{"formula": "ScSe3", "sg": "Cmcm", "xc": "r2SCAN+rVV10", "orbital-resolved DOS at E_F for Sc 3d (eV⁻¹ per Sc atom)": 0.030, "orbital-resolved DOS at E_F for Se 4p (eV⁻¹ per Se atom)": 0.18}